Calculated properties

Calculations on ScHf2Pt9 [P4/mmm] with HSE yield a density of states within about 0.4 eV of the Fermi level of 0.289 states/eV per atom.

With HSE, we obtain for Rb_Ba in AsBaLi [P-6m2, no. 187] (substituted fraction x = 1/8) (remark: doubtful: it includes the strain energy of another functional's geometry) a substitution energy of 2.64 eV.

Calculations on a slab cut parallel to the (001) plane of Ag4Au3 (~12 Å thick, outermost Ag replaced by Hg) with HSE yield a work function of 4.38 eV.

Calculations on Al_In in In3Se4 [P-43m, no. 215] (doped with 16.7% aluminum) with HSE yield a density of states within about 0.4 eV of the Fermi level of 0.269 states/eV per atom.

With HSE, we obtain for a neutral S interstitial in Zn7S4Se3 [Cm] (28-atom cell) a largest shift of a host atom of 1.024 Å.

Calculations on Ga substituting for Sn (site 1 of 5) in Sn5Ge2Si5 [P1] (1 in 10) with DFT-LDA (remark: doubtful: it includes the strain energy of another functional's geometry) yield a substitution energy of -0.18 eV.

Calculations on the Nb2Ni (101) surface [I4/mcm, no. 140] (11.4 Å thick film) with r²SCAN yield a theoretical band gap of 0.00 eV.

Calculations on a nanosheet of ordered Sb2S0.5Te2.5 [C2/m, no. 12] (2-layer slab) with N12-SX yield an ionization potential of 4.72 eV.

Calculations on the (10-10) surface of YPtNi [P-62m] (5.9 Å film) with HSE yield a density of states within about 0.2 eV of the Fermi level of 0.457 states/eV per atom.

With HISS, we obtain for Au7Cu2 [P-62m] (remark: doubtful) a density of states within about 0.4 eV of the Fermi level of 0.248 states/eV per atom.

With SevenNet-l3i5 (machine-learned potential), we obtain for K3Ba6BiSb2O3 [C2/m] a formation energy of -1.46 eV per atom.

Calculations on Ge_Si[0] (next to 3 Ge and 1 Si) in ordered Ge3.5Si1.5C2 [Cm, no. 8] (42-atom simulation cell) with GFN1-xTB (tight binding) yield a density of states within about 0.4 eV of the Fermi level of 0.129 states/eV per atom.

With HISS+SOC, we obtain for the (110) surface of NaLi2Sb [Fm-3m] (7.2 Å film) a theoretical band gap of 1.02 eV.

Calculations on GaO4Ta [I4_1md, no. 109] with MACE-MPA-0 (machine-learned potential) (remark: without LO-TO splitting) yield a highest zone-center phonon frequency of 821 cm⁻¹.

Calculations on the (100) surface of Ba2CdAsBi [Cmc21] (7.1 Å film) with HSE yield a theoretical smallest direct gap of 0.623 eV.

With r²SCAN, we obtain for the Al4Ni3Rh (110) surface [P4/mmm, no. 123] (10.2 Å thick film) a density of states within about 0.2 eV of the Fermi level of 0.491 states/eV per atom.